r2SCAN meta-GGA gives an O atom (neighbours Zn at 1.88 Å (which has 3 O), Zn at 1.98 Å (4 O), Zn at 2.05 Å (4 O), Zn at 2.12 Å (4 O); 2.34 Å from the defect) at an O vacancy (charge +2; the missing O was bonded to 2 In and 2 Zn; nearest metals Zn at 2.2 Å, In at 2.3 Å, In at 2.4 Å, Zn at 2.5 Å and Zn at 3.4 Å) in amorphous InGaZnO4 (remark: such values missed their lab check; a learned potential made the glass) a nuclear quadrupole coupling constant C_Q of ¹⁷O of 2.02 MHz and a quadrupolar asymmetry of 0.63.
transition-state theory on HSE06-D3(BJ)//r2SCAN+rVV10 predicts that the reaction PH3(g) → PH2* + H* (dissociative adsorption) at the two atoms of the upper terrace's last dimer (bare Si and bare Si) on stepped Si(001)-(2×1) with rebonded SB steps, H-terminated except at the reaction site (4.73 nm² slab cell) (remark: r2SCAN+rVV10 missed its lab check on barriers) has a lg(r/s⁻¹) per free surface site, gas → TS, 1 Torr, 600 °C of 4.6, a lg(r/s⁻¹) per free surface site, gas → TS, 1 Torr, 800 °C of 4.2, a lg(r/s⁻¹) per free surface site, gas → TS, 1 Torr, 1000 °C of 4.0, a lg(k/s⁻¹), adsorbed state → TS, at 400 °C of 8.8, a lg(k/s⁻¹), adsorbed state → TS, at 600 °C of 9.6 and a lg(k/s⁻¹), adsorbed state → TS, at 800 °C of 10.2.
PBEsol ΔSCF on r2SCAN+rVV10 geometries predicts that a surface Si atom (bonded to 3 O, and to Cl of the adsorbate; 1.5 Å below the adsorbate-free surface's top heavy atom) beside reacted Si2Cl6 (split into Cl5Si2 (on O) and Cl (on Si)) on surface of dried amorphous SiO2, with exposed Si atoms under strain and 1.4 free OH per square nanometre (surface coverage 0.69 nm⁻²) (remark: its lab check passed, but had no case like this; one small patch, and a learned potential made the glass; the surface is metastable, as it has a lower form; other products may be lower) has a Si 2p3/2 core-electron binding energy (CEBE) from the adsorbate-free substrate's vacuum level on a scale anchored to one measured line of 108.81 eV and a Si 2p3/2 core-level shift with respect to the substrate line of 0.24 eV.
rev-vdW-DF2 predicts that outward diffusion of N at the Al-terminated θ-CuAl2(001) surface (1.4 N atoms/nm², from its most stable site up to 2.15 Å deep to that on the surface) (remark: not checked against measurements) has an overall classical barrier height (ZPE excluded) of 0.77 eV, a ZPE(TS) − ZPE(IS) of -0.03 eV and a pre-exp. factor (300 °C) of 8.2e+12 s⁻¹.
RPBE ΔSCF on r2SCAN+rVV10 geometries gives an F atom (in F6Mo; bonded to Mo, and to Ta of the surface; one of 4 alike) of reacted MoF6 (split into F5Mo (on N and Ta) and F (on Ta)) on distorted, bare (100) slab of cubic TaN (surface coverage 0.65 nm⁻²) (remark: not checked against measurements; the thin slab distorts; the surface is metastable, as it has a lower form; the slab is probably too thin, so it may be 0.4 eV off; other products may be lower) a F 1s binding energy shift relative to F bonded to Mo in gas-phase MoF6 (work function of the adsorbate-free surface added) of -5.01 eV.
r2SCAN+rVV10 gives a surface Mo atom (bonded to 10 Mo, and to Al of the adsorbate; 0.1 Å below the adsorbate-free surface's top heavy atom; one of 2 alike) beside the adsorbed product of the step AlMe3 → AlMe2* + Me* on bare Mo(110) surface (surface coverage 0.89 nm⁻²) (remark: the product may have lower forms) a minimum Mo–Mo bond length of 2.61 angstrom, a length of the longest molybdenum–molybdenum bond of 3.25 angstrom and a Mo–Al(ads) bond length of 2.71 angstrom.
HISS predicts that complex of one indium vacancy and 2 hydrogen atoms near the a-Al2O3/a-In3GaZn2O8 interface (2.3 Å from interface 1 on the amorphous In3GaZn2O8 side) (remark: one site in one model; the defect moves or rebonds away from this site; not checked against measurements) has a reaction energy for defect passivation using H2 molecules as source or sink of atoms, Fermi level at the middle of the amorphous In3GaZn2O8 band gap (exothermic negative) of -5.17 eV.
TASK on r2SCAN geometries gives Al-doped 3C-SiC (F-43m, 7.6×10²⁰ cm⁻³, 1.56% of Si sites substituted) (periodically repeated neutral dopants, lattice constants fixed at the undoped r2SCAN values, no SOC) (remark: not checked against measurements) a Fermi level position below the valence band maximum of the undoped host at the same hole concentration with a jellium background of 0.100 eV.